Q: What does PBE give for TiSiO4 in P2 (+2% biaxial strain in the (010) plane)?
A: The largest Si–ligand distance in the first coordination shell is 1.641 Å and the lattice strain Δd/d_0 of the (010) planes is -1.321 %.

Task: estimate the PBEsol result for Ni3PtGe2Si2 in Pm, monoclinic ((001) in-plane biaxial strain of +4.5%).
Answer: largest Si–ligand distance in the first coordination shell 2.873 Å and lattice strain Δd/d_0 of the (001) planes -4.909 %

Task: estimate the PBE result for TiSi2O6 in C222 (+1% biaxial strain in the (001) plane).
Answer: largest Si–ligand distance in the first coordination shell 1.636 Å and lattice strain Δd/d_0 of the (001) planes -1.245 %

Task: estimate the PBEsol result for ordered Sn0.5Si0.5O2 in Cmmm, orthorhombic ((001) in-plane biaxial strain of +0.5%).
Answer: largest Si–ligand distance in the first coordination shell 1.865 Å and lattice strain Δd/d_0 of the (001) planes -0.330 %

Task: estimate the PBEsol result for MgZnSi2O6 in Cm (+1% uniaxial strain along [010]).
Answer: largest Si–ligand distance in the first coordination shell 1.708 Å and average transverse strain -0.325 %

Task: estimate the PBEsol result for SiCO4 in P2, monoclinic ((001) in-plane biaxial strain of +4.5%).
Answer: largest Si–ligand distance in the first coordination shell 1.655 Å and lattice strain Δd/d_0 of the (001) planes -2.342 %

Q: What does PBEsol give for ordered Zr0.5Ti0.5Si in Pmn21, orthorhombic?
A: The largest Si–ligand distance in the first coordination shell is 2.920 Å.

Task: estimate the r²SCAN result for the lead silicide Pb3Si5 in Pmm2, orthorhombic (+1% uniaxial deformation along [100]).
Answer: largest Si–ligand distance in the first coordination shell 2.666 Å and average transverse strain -0.268 %

Task: estimate the PBE result for GeSi2N4 in Pm (at 10 GPa).
Answer: largest Si–ligand distance in the first coordination shell 1.759 Å and relative volume variation -4.255 %

Q: What does PBEsol give for the titanium platinum palladium silicide TiPtPd2Si4 in Pm, monoclinic (-3% uniaxial deformation along [010])?
A: The largest Si–ligand distance in the first coordination shell is 2.688 Å and the average transverse strain is 1.208 %.

Q: What does PBEsol give for Si2CO6 in C222, orthorhombic?
A: The largest Si–ligand distance in the first coordination shell is 1.615 Å.

Q: What does r²SCAN give for CaFeSi2O6 in C2/c (-0.75% uniaxial strain along [001])?
A: The largest Si–ligand distance in the first coordination shell is 1.683 Å and the average transverse strain is 0.299 %.

Task: estimate the PBEsol result for Zn2GeSiN4 in Pc, monoclinic (+1.2% uniaxial deformation along [001]).
Answer: largest Si–ligand distance in the first coordination shell 1.776 Å and average transverse strain -0.293 %

Task: estimate the PBEsol result for MnSiN2 (manganese silicon nitride) in Cm, monoclinic (-4.5% uniaxial deformation along [001]).
Answer: largest Si–ligand distance in the first coordination shell 1.753 Å and average transverse strain 1.107 %

Task: estimate the PBEsol result for Mn2SiTeO7 in Cm (-2.4% biaxial strain in the (001) plane).
Answer: largest Si–ligand distance in the first coordination shell 1.853 Å and lattice strain Δd/d_0 of the (001) planes 1.299 %

Task: estimate the PBE result for TiSi (titanium monosilicide) in Cmmm, orthorhombic (+1.5% uniaxial deformation along [001]).
Answer: largest Si–ligand distance in the first coordination shell 2.846 Å and average transverse strain -0.642 %

Q: What does LDA give for NiPtGeSi in Pmn21, orthorhombic (+3% uniaxial deformation along [010])?
A: The largest Si–ligand distance in the first coordination shell is 2.465 Å and the average transverse strain is -1.181 %.

Task: estimate the PBEsol result for SiGe in Pmma (+2% biaxial strain in the (010) plane).
Answer: largest Si–ligand distance in the first coordination shell 2.421 Å and lattice strain Δd/d_0 of the (010) planes -0.955 %

Task: estimate the r²SCAN result for orthorhombic zinc silicon nitride ((010) in-plane biaxial strain of +0.8%).
Answer: largest Si–ligand distance in the first coordination shell 1.755 Å and lattice strain Δd/d_0 of the (010) planes -0.555 %

Q: What does PBE give for Ni4GeSi3 in Pm (+1.6% biaxial strain in the (001) plane)?
A: The largest Si–ligand distance in the first coordination shell is 2.791 Å and the lattice strain Δd/d_0 of the (001) planes is -1.690 %.

Q: What does LDA give for sinoite (disilicon dinitride oxide) (+1.2% uniaxial deformation along [100])?
A: The largest Si–ligand distance in the first coordination shell is 1.728 Å and the average transverse strain is -0.272 %.

Q: What does PBE give for the titanium iridium nickel silicide Ti2IrNiSi2 in P21/m, monoclinic (+1.5% uniaxial deformation along [001])?
A: The largest Si–ligand distance in the first coordination shell is 2.700 Å and the average transverse strain is -0.485 %.

Task: estimate the r²SCAN result for Ti3ZrSi2Ge2 in Pm, monoclinic (pressurized to 8 GPa).
Answer: largest Si–ligand distance in the first coordination shell 2.783 Å and relative volume variation -4.956 %

Task: estimate the PBE result for Hf2Ni2GeSi3 in Pm (-2% uniaxial strain along [100]).
Answer: largest Si–ligand distance in the first coordination shell 2.371 Å and average transverse strain 0.699 %

Task: estimate the PBEsol result for ordered Sn0.875Si0.125 in Cm, monoclinic ((001) in-plane biaxial strain of +0.75%).
Answer: largest Si–ligand distance in the first coordination shell 2.690 Å and lattice strain Δd/d_0 of the (001) planes -0.600 %

Q: What does PBEsol give for GeSiO4 in P21?
A: The largest Si–ligand distance in the first coordination shell is 1.631 Å.

Q: What does PBE give for Ni2GeSi in Pmc21 (+1% uniaxial strain along [001])?
A: The largest Si–ligand distance in the first coordination shell is 2.786 Å and the average transverse strain is -0.306 %.

Q: What does PBEsol give for NbW3Si8 in Cmmm (+1% uniaxial strain along [010])?
A: The largest Si–ligand distance in the first coordination shell is 2.665 Å and the average transverse strain is -0.200 %.

Task: estimate the PBEsol result for VTiGe2Si2 in F222, orthorhombic.
Answer: largest Si–ligand distance in the first coordination shell 2.765 Å

Task: estimate the r²SCAN result for the vanadium platinum silicide VPt2Si3 in Pmc21, orthorhombic.
Answer: largest Si–ligand distance in the first coordination shell 2.958 Å

Task: estimate the PBE result for the platinum palladium silicide PtPdSi2 in Cc, monoclinic ((010) in-plane biaxial strain of +1%).
Answer: largest Si–ligand distance in the first coordination shell 2.926 Å and lattice strain Δd/d_0 of the (010) planes -0.936 %

Task: estimate the PBEsol result for the platinum nickel silicide Pt5NiSi3 in Amm2, orthorhombic ((001) in-plane biaxial strain of -3%).
Answer: largest Si–ligand distance in the first coordination shell 2.793 Å and lattice strain Δd/d_0 of the (001) planes 5.271 %